DFT results

perovskite-phase BaZrO3 with Zn occupying 1 of the Zr sites and La occupying 2 of the Ba sites in 8 formula units, lowest arrangement found, stress-free, space group P1, pseudocubic axes a ≤ b ≤ c | GGA-PBEsol (remark: not checked against measurements; the cell is polar, so this may be a frozen ferroelectric's response; includes local shifts around the defects) | ionic polarization from formal charges: 7.9 μC/cm²
Hf (P6_3/mmc), C at a vacancy trap site, C next to 6 Hf, including the vacancy's formation, C taken from CH4 with release of H2 | r²SCAN (remark: not checked against measurements; a site further from the vacancy may bind it more) | solution energy (without zero-point energy): 1.80 eV | solution energy (with zero-point energy): 1.24 eV